DFT results

MACE-MPA-0 (machine-learned potential) gives CGe₂Si₂Sn (Imm2, No. 44) (ε_biax = +1% in the (001) plane) (remark: doubtful: it relaxed to a cell whose proportions differ from the given one's by over 8%) a volume of 20 Å³/atom.